{"formula": "CuBrI", "sg": "P-4m2, #115", "case": "selenium substitutional on bromine, 1 of 8 replaced", "xc": "PBE+D3(BJ)", "a-axis length [Å]": 3.818, "mean dopant–neighbour distance over the 2 closest atoms [Å]": 2.306, "relative change in volume per atom [%]": -1.886}
{"formula": "SrMgAlTaO6", "sg": "F-43m", "xc": "MACE-MPA-0 (machine-learned potential)", "E_form [eV atom⁻¹]": -2.93}
{"formula": "(11-20)-oriented IrRu surface", "sg": "P-6m2, #187", "case": "9.6 Å thick", "xc": "LDA", "N(E) within ~0.2 eV of E_F [states/eV per atom]": 1.442}
{"formula": "sodium ferrite (NaFeO2)", "sg": "C2/m, #12", "case": "cobalt substitutional on iron, 1 of 8 replaced", "xc": "PBEsol", "remark": "doubtful: the moment doesn't fit the electron count, so bands are partly filled on this k-mesh", "calculated HOMO-LUMO energy gap ΔE_HL [eV]": 0.000}
{"formula": "SnTiCaSrO6", "sg": "Pmmm, #47", "xc": "vdW-DF-C09", "direction-averaged hole mass m_h (harmonic mean) [m_0]": 1.129}
{"formula": "AlGa6InN8", "sg": "Pm, #6", "case": "carbon substitutional on nitrogen (site 6 of 8), with 12.5% carbon", "xc": "LAK", "remark": "doubtful: the moment doesn't fit the electron count, so bands are partly filled on this k-mesh", "calculated widest band gap in the vicinity of the Fermi level [eV]": 0.988, "calculated HOMO-LUMO energy gap ΔE_HL [eV]": 0.000}
{"formula": "GdPd3", "sg": "Pm-3m", "case": "(111) surface, 9.4 Å film", "xc": "PBEsol", "total magnetic moment per atom [μB/atom]": 1.77}
{"formula": "lithium tantalate (LiTaO3)", "sg": "Cmcm, #63", "case": "(100) facet, 13.2 Å thick", "xc": "LDA", "ionization potential (IP) [eV]": 7.98}
{"formula": "NiCu5", "sg": "C2/m", "case": "(010) surface, 15.1 Å film", "xc": "PBEsol", "surface energy per unit area [J m⁻²]": 1.95}
{"formula": "CuO", "sg": "P42/mmc", "case": "(101) surface, 12.6 Å film", "xc": "r²SCAN", "vacuum work function [eV]": 5.50, "experiment": "CuO (C2/c): work function = 5.34 eV (photoelectric threshold of semiconductor, surface possibly not fully clean)"}
{"formula": "GaInSe2", "sg": "R3m, #160", "case": "free-standing 2D crystal, N = 4 layers", "xc": "PBEsol+D3(BJ)", "calculated energy band gap [eV]": 0.61}
{"formula": "PZT 50/50 (Pb2ZrTiO6)", "sg": "P4mm, #99", "xc": "PBEsol0", "calculated widest band gap in the vicinity of the Fermi level [eV]": 3.639, "calculated HOMO-LUMO energy gap ΔE_HL [eV]": 3.639}
{"formula": "Si9C8N", "sg": "R3m, #160", "case": "long dopant–dopant distance", "xc": "LDA", "pair association energy (negative favors association) [eV]": -0.008}
{"formula": "(110)-oriented InNa surface", "sg": "Pm-3m, #221", "case": "13.4 Å thick", "xc": "PBE", "mean distance to the closest neighbouring atom [Å]": 3.267, "extent of the slab's atomic coordinates along the surface normal [Å]": 12.00, "shortest interatomic contact [Å]": 3.191}
{"formula": "Ge2S3Se", "case": "Te substituting for S (site 2 of 3) in a sheet, 1 in 18", "xc": "PBEsol+D3(BJ)", "remark": "doubtful: it includes the strain energy of another functional's geometry", "substitutional energy [eV]": 1.01}
{"formula": "(100)-oriented CaPbO2 surface", "sg": "Pmma, #51", "case": "7.4 Å thick", "xc": "PBE", "surface energy per unit area [J m⁻²]": 0.34}